DFT results

compound  symmetry  system  functional  remark  result
wurtzite aluminum nitride  P63mc, hexagonal  substitutional Na on the Al site  hybrid DFT (HSE06)  -  luminescence band width at room temperature for capture of an electron by the defect with charge -1 0.62 eV
hydrolytic cleavage of the germanium–oxygen bond of the GeO2 model compound Ge(OH)F2-OGe(OH)3 by H3O⁺ in aqueous acid  -  with 3 extra explicit water molecules and 1 M etchant, via an associative route  ωB97M-V/C-PCM//B3LYP-D4  this method missed its lab check; probably too high, as the hydronium must stay beside the bond  ΔG(separated reactants → TS4) at 25 °C (H transfer with Ge–O bond breaking) 65.3 kJ/mol; relative Gibbs energy of the post-reaction complex (25 °C, separated reactants as zero) 51.4 kJ/mol
MoSi2  I4/mmm  C11b structure, in uniaxial strain normal to (001), lateral lattice held  DFT (r2SCAN)  -  lowest phonon frequency at 9% tensile strain (small-supercell wavevectors, translational modes excluded, negative if imaginary) 2.43 THz
N vacancy near the interface of a SiO2 layer on the polar faces of GaN  -  1.3 Å deep in GaN from interface 1, the Ga-polar (0001) face of GaN in contact with SiO2, 4-fold Ga coordinated  hybrid DFT (HSE06)  one site in one model; one charge is only metastable; this method missed its lab check; includes rebonding  vertical charge transition level above the GaN VBM (charge -3 → -2) 3.03 eV; reorganization energy in the final charge state, q = -3 → -2 1.19 eV; ΔQ (-2/-3) 9.2 amu^½ Å
CH3CCHC(CH2)O* + O* → CH3CCHC(CH)O* + OH* on Mo(321)  -  -  harmonic transition-state theory on rev-vdW-DF2  this method missed its lab check on barriers  log₁₀(k1/s⁻¹), forward step, per site with θ = 1 for each adsorbed reactant, T = 200 °C 0.2; log₁₀(k1/s⁻¹), forward step, per site with θ = 1 for each adsorbed reactant, T = 300 °C 2.4; log₁₀(k1/s⁻¹), forward step, per site with θ = 1 for each adsorbed reactant, T = 400 °C 3.9; log₁₀(k_−1/s⁻¹), reverse step, per site with θ = 1 for each reacting adsorbate, T = 300 °C 5.1
reaction of B(CH3)3 with Si2H6 to form CH3B(CH3)SiH3 and SiH3CH3 in the gas phase  -  -  ωB97X-D3(BJ)  -  newly formed B–Si bond distance in product 1 2.03 Å; Mayer bond order (MBO) of the newly formed B–Si bond in the first product 0.97; charge on B in the first product from Hirshfeld population analysis 0.11 e; d(Si–C) of the new bond in the second product 1.87 Å; Si-C Mayer BO (bond formed, product 2) 1.10; Hirshfeld partial charge q(Si) in the second product 0.31 e
amorphous InGaZnO4 (a-InGaZnO4)  -  O atom (bonded to 2 In and 1 Zn; to 2 In and 2 Zn without the defect; 2.66 Å from the defect) at an O vacancy (charge +2; the missing O was bonded to 3 In and 1 Ga; nearest metals In at 2.2 Å, Ga at 2.4 Å, In at 2.4 Å, In at 2.6 Å and Ga at 3.4 Å)  LAK on r²SCAN geometries  such values missed their lab check; a learned potential made the glass  ¹⁷O C_Q 3.35 MHz
pyridine adsorbed on GaN(0001), with OH on three in four of the top Ga atoms and H2O on the rest  -  coverage 0.95 per nm², intact  r²SCAN+rVV10  the slab has an unscreened polarization field; the surface is metastable, as it has a lower form  shortest bond from adsorbate N to surface H 1.15 Å; min. d(H···O), H-bond with the adsorbed molecule's N-H as the donor 1.34 Å
Si–Ge bond oxidation in SiH(SiH3)2-GeH3 (SiGe model cluster) by aqueous HO2⁻  -  microsolvated by 3 additional H2O, c(etchant) = 1 mol/L, oxidation in multiple steps  ωB97M-V/SMD//B3LYP-D4  this method missed its lab check  G(reactant complex) − G(separated reactants) at 25 °C 24.8 kJ/mol; Gibbs energy of activation Δ‡G for TS1 measured from the isolated reactants (formation of the Si-O bond, 25 °C) 34.0 kJ/mol; ΔGIM relative to the sum of the isolated reactants (adduct intermediate, T = 25 °C) 14.4 kJ/mol; Gibbs free energy of TS2 (Ge–O bond formation, Si–Ge and O–O bond cleavage, H transfer) relative to the separated reactants at 25 °C 49.9 kJ/mol; relative Gibbs energy of the post-reaction complex (25 °C, separated reactants as zero) -401.1 kJ/mol
initially clean TiN(100) with 2.8 O atoms added per nm²  -  recoil ejection of O from the surface, T = 0 K, cell area A = 0.71 nm², outward recoil ⊥ surface, outermost O bound to 1 surface Ti  DFT (r2SCAN)  -  bond length d_O–Ti to the substrate before the impulse 1.65 Å; pre-kick Bader charge of the kicked O -0.91 e; mean partial charge from Bader analysis on the titanium attached to it before momentum transfer 1.93 e
Al(CH2CHCH2)(CH3)* dissociation into Al(CH3)* and CH2CHCH2* on the Al/Co-terminated CoAl(110) surface  -  -  RPBE//rev-vdW-DF2  this method puts whole depositions too far uphill  reaction energy E_rxn, non-interacting separate adsorbates -0.30 eV
reaction Ru(C6H6)(chd)* → Ru(cyclo[CH2CHCHCHCHCH])(C6H6)* + H* on Ru(0001) precovered with 5.0 O per nm²  -  1.59 nm² cell, chd: 1,3-cyclohexadiene  harmonic transition-state theory on rev-vdW-DF2  this method missed its lab check on clean surfaces' barriers; any barrier to entering the layer is left out; may be too fast, as any rise to the separated fragments isn't counted  log10 of the reactive sticking probability at 300 °C, assuming no blocking by the layer -1.9
Ti-alloyed polar Pca2₁ Hf0.5Zr0.5O2 with Ti on 6.25% of cation sites  -  (001)-oriented film at +2% epitaxial strain, biaxial, one Hf15Zr15Ti2O64 special quasirandom structure, uniform switching in which polar layers become spacers and vice versa  r²SCAN+rVV10  not checked against measurements  energy difference between the reversed and initial states at fixed dopant positions -0.2 meV per formula unit; half of the polarisation reversal 2P_s along the c-axis 42.6 μC cm⁻²
In-Ga-Zn oxide (amorphous, 2:2:1 metal atomic ratio)  -  O atom (bonded to 1 In, 1 Ga and 2 Zn; 3.92 Å from the defect) at interstitial H (charge +1; as a hydroxyl; nearest metals Ga at 2.3 Å, Zn at 2.6 Å, Ga at 2.9 Å, In at 3.1 Å and Ga at 3.2 Å)  DFT (r2SCAN)  such values missed their lab check; a learned potential made the glass; includes a lasting rearrangement of the glass  ¹⁷O C_Q 2.03 MHz; EFG asymmetry parameter η 0.48
unsupported 6-cation-layer slab model of the rutile (P42/mnm) TiO2 (101) surface  -  in-plane lattice: relaxed, reference area: as cut, surfaces: bare  HSE06 on r²SCAN+rVV10 geometries  not checked against measurements; the k-mesh can miss a band edge  E_vac − E_CBM(bulk) averaged over both faces 4.22 eV
rock salt Al0.67Sc0.33N with In on 12.5% of the cation sites  -  stress-free, one quasi-random Al26Sc16In6N48 cell  DFT (r2SCAN)  the same calculation in r2SCAN+rVV10 missed its lab check  energy relative to the wurtzite phase 217.0 meV per formula unit
interstitial H atom near the interface of a SiO2 layer on Si(110)  -  7.5 Å into the Si from interface 2, bonded to 2 Si at charge +1, bonded to 1 Si at charge -1, Fermi level at the VBM of Si, against H2 molecules  DFT (r2SCAN)  one site in one model; not checked against measurements  E_form(q = +1) 1.07 eV; E_form(q = 0) 1.72 eV; E_form(q = -1) 2.19 eV
H/Ge(110) surface, H-covered everywhere but the reaction site  -  reaction SiH2CH3* → SiH* + CH4(g) (elimination from an adsorbed fragment; the group's CH3 leaves with one of its own H atoms) at two bonded surface atoms (Ge-SiH2CH3 and Ge-H), in-plane supercell area 1.36 nm²  HSE06-D3(BJ)//r²SCAN+rVV10  not checked against measurements  overall reaction energy, products separated 1.81 eV; surface reaction energy excluding product desorption 1.65 eV; energy cost of desorbing the gaseous product from the surface 0.16 eV
aqueous-phase scission of the silicon–oxygen bond in Si(OSiH3)2(OH)-OSiH3 (a molecular model for SiO2) by the H2F3⁻ ion  -  with 3 extra explicit water molecules and 1 M etchant, via an associative route  LC-ωPBE-D3(BJ)/SMD//B3LYP-D4  this method missed its lab check  relative Gibbs energy of the post-reaction complex (25 °C, separated reactants as zero) 29.6 kJ/mol
BBr2 + BBr2 dissociation channel of the isolated B2Br4 molecule  -  parent molecule: diboron tetrabromide  r²SCAN-D4//ωB97X-D3(BJ)  not checked against measurements  BDE(0 K) 3.96 eV
SrTiO3 crystallized in a perovskite lattice  -  (111) film clamped to the lattice of LaNiO3, space group C2/m, pseudocubic axes a ≤ b ≤ c, single domain at 0 K and fixed strain  DFT (LDA)  the same calculation in r2SCAN+rVV10 missed its lab check; omits the quantum motion that keeps real SrTiO3 non-polar  out-of-plane dielectric constant between fields of ±1 MV/cm 165; induced out-of-plane polarisation at a field of 1 MV/cm 14.55 μC cm⁻²; dielectric energy storage density under a field of 1 MV/cm perpendicular to the film 6.51 J/cm³
atomic F on the mixed Si/Ti-terminated Ti5Si3(0001) surface  -  -  r²SCAN+rVV10//rev-vdW-DF2  the same calculation in rev-vdW-DF2 missed its lab check on binding energies; run without spin, with rev-vdW-DF2's change with spin added; the program warned about an electronic state  harmonic free energy of adsorption at 10 Pa and 200 °C -5.40 eV; harmonic free energy of adsorption at 10 Pa and 300 °C -5.18 eV; harmonic free energy of adsorption at 10 Pa and 400 °C -4.97 eV
gaseous GaH2Ph  -  name: dihydrido(phenyl)gallium  binary-encounter-Bethe (BEB) theory on Hartree-Fock orbitals with an ωB97M-V threshold  not checked against measurements  electron-impact total ionization cross section (TICS) at 10 eV 0.272 Å²; electron-impact total ionization cross section (TICS) at 12 eV 1.13 Å²; electron-impact total ionization cross section (TICS) at 15 eV 2.93 Å²; electron-impact total ionization cross section (TICS) at 20 eV 6.32 Å²; electron-impact total ionization cross section (TICS) at 30 eV 11.3 Å²; electron-impact total ionization cross section (TICS) at 50 eV 15.3 Å²
amorphous Al2O3 with 7.2 OH per nm²  -  tetrakis(dimethylamido)molybdenum adsorbed on a full inhibitor layer of bis(dimethylamino)dimethylsilane (bound by SiMe2(NMe2)2 + H* → SiC4H12N* + C2H7N; 1.8 per nm²), less one molecule per cell,, 1.11 nm² cell  transition-state theory on rev-vdW-DF2//r²SCAN+rVV10  not checked against measurements; its electronic state is in doubt; one patch of a glass that a learned potential made; the slab has a lower form; with estimated vibrations  log10 of the rate coefficient for molecular desorption in s⁻¹ at 150 °C 11.1
trisilylamine adsorbed on bare rutile SnO2(110)  -  coverage 0.78 per nm², reacted: split into Si3NH8 (on O) and H (on O), 1 Si-H bond opened  r²SCAN+rVV10  not checked against measurements; electrons probably enter the slab's conduction band, so it's sensitive to the cell and method; depends on the slab's thickness; other products may be lower  E_ads for reactive adsorption from the gas phase (negative if exothermic) -3.75 eV
ordered Sc0.125Al0.875N  Cm, monoclinic  substitutional La on the Al site, ordered alloy, Wyckoff position 2a, coordinated by 4 N at an average distance of 1.91 Å  DD-RSH-CAM  less sure for a partly filled d or f shell; the carriers may be the host's own; a charge may not be stable  ε(+2/+1) − Ev 0.56 eV; Ec − ε(+2/+1) 5.45 eV
rhodium aluminide (RhAl)  Pm-3m, cubic  one B atom captured by the Rh monovacancy, B with 8 Al and 6 Rh neighbors, incl. vacancy formation, μ_B from B2H6 with H2 released, μ_Rh from pure Rh  RPBE on rescaled r²SCAN geometries  not checked against measurements  heat of solution without zero-point correction 4.33 eV; solution energy with zero-point vibrational energy (ZPVE) evaluated at the r2SCAN level 3.94 eV
diamond (carbon)  -  As-vacancy complex (As_C–V_C), most stable configuration of each charge state  DFT (r2SCAN)  -  ε(+1/0) − Ev 0.20 eV; dε(+1/0)/dP, referenced to the VBM -2 meV/GPa; d[EC − ε(+1/0)]/dP 7 meV/GPa
CNH_ad → NH_ad + Cad step on the Ru/Si-terminated RuSi(110) slab (CsCl-type lattice)  -  -  rev-vdW-DF2  not checked against measurements  reaction energy E_rxn, non-interacting separate adsorbates 0.13 eV
gas-phase reaction WO2HF → WO2 + HF  -  -  ωB97M-V//PBE0-D3(BJ)  not checked against measurements; the saddle lies below the separated products; the program warned about an electronic state  Δ‡H at 298 K (one step) 327.1 kJ/mol; one-step activation free energy at 298 K and 1 bar 325 kJ/mol; one-step activation free energy at 500 K and 1 bar 323 kJ/mol; one-step activation free energy at 700 K and 1 bar 323 kJ/mol
sphalerite-structure Al0.67Sc0.33N:Ga (50 at.% of cations)  -  cell and ions relaxed to zero stress, single Ga24Sc16Al8N48 SQS cell  DFT (LDA)  -  a 4.553 Å
molybdenum diphosphide (MoP2)  Cmc21, orthorhombic  axes a < c < b  r²SCAN + Boltzmann transport with electron-phonon scattering  this method missed its lab check on Hall coefficients for a constant mean free path; so anisotropic that a polycrystal's value can lie far from the mean  ordinary low-field Hall coefficient RH for B ∥ a at 295 K (negative for electrons) -33.4 ×10⁻¹⁰ m³/C; initial slope dρ_H/dB of the ordinary Hall resistivity for B ∥ b at 295 K (negative if electron-like) -6.86 ×10⁻¹⁰ m³/C; weak-field ordinary Hall constant at 295 K for a c-axis field (positive if hole-like) -28.8 ×10⁻¹⁰ m³/C; orientationally averaged weak-field ordinary Hall coefficient at 295 K -23.0 ×10⁻¹⁰ m³/C; phonon-limited μH at 295 K (from directional averages) 58 cm2/V·s